NaInI4 [I-4, #82] by PBE -> net spin moment 0.0 μ_B/atom
Cs2AgCuBr6 [I4/mmm, #139] by HSEsol -> theoretical Eg (direct) 0.64 eV, crystallographic density Dx 4.90 g cm⁻³, decomposition energy (negative if stable) 8 meV per atom